Calculated properties

With DFT (r2SCAN), we obtain for K2CaH3F (space group Immm) (remark: without LO-TO splitting) a highest phonon wavenumber at q = 0 (without LO–TO splitting) of 1283 cm-1.

With DFT (r2SCAN), we obtain for monoclinic Sc2InYN4 (space group Cm, #8) an electron band mass of 0.42 m0.